Simulation summary

Ge on Ga's site near the interface of amorphous Al2O3 on amorphous InGa3Zn2O8, 0.6 Å into the amorphous InGa3Zn2O8 from interface 1, at a site bonded to 4 O; TASK (remark: one site in one model; a metastable level in HSE06; the glass itself may hold the carrier; the same calculation in HSE06 missed its lab check); 0/-1 CTL referenced to the VBM of amorphous InGa3Zn2O8 2.19 eV
near-interface Zn_Hf in an a-HfO2/a-InGa3Zn2O8 stack, 0.9 Å from interface 2 in a-HfO2, coordinated by 6 O; HSE06 (remark: one site in one model; the glass itself may hold the carrier; includes a wider rearrangement of the stack; involves a charge at which the stack's own anions bond to each other; not converged with the cell's size; this method missed its lab check); +2/0 CTL referenced to the VBM of amorphous InGa3Zn2O8 0.70 eV; CTL (+2/0) depth below the a-InGa3Zn2O8 CBM 2.16 eV; +2/0 CTL referenced to the VBM of amorphous HfO2 0.63 eV; CTL (+2/0) depth below the a-HfO2 CBM 4.93 eV